r2SCAN gives EuPdPt (Imma) a modulus of rigidity of 49 GPa and a tensile modulus of 129 GPa.
r2SCAN predicts that PaAl2 (P63/mmc) has a modulus of rigidity of 69 GPa and a tensile modulus of 168 GPa.